Simulation summary

the gas-phase dissociative electron attachment e⁻ + GeMe3(SiMe3) → GeMe2(SiMe3)⁻ + CH3 by PBE0-D3(BJ)//ωB97X-D3(BJ) (remark: not checked against measurements) => thermodynamic threshold (T = 0 K) 1.94 eV